Computed values

At the SevenNet-0 (machine-learned potential) level, Sn2Mn2Sm (I4/mmm) (remark: not the ground state) shows a G_VRH of 14.79 GPa, an aggregate Young's modulus Y (VRH) of 41.07 GPa, an elastic constant C11 of 76.04 GPa, an elastic constant C12 of 53.92 GPa, an elastic constant C13 of 50.75 GPa and an elastic constant C33 of 91.10 GPa.
According to HSE03, TaNa3F8 (C2/c) (at p = 6 GPa) has a calculated minimum direct energy gap of 6.949 eV.
At the HSE06 level, CaGeTe2 (P4/mmm) shows a calculated E_gap of 1.08 eV.
At the HSE06 level, RhHfLiGe (F-43m) shows an atomic volume of 14.7 Å^3/atom.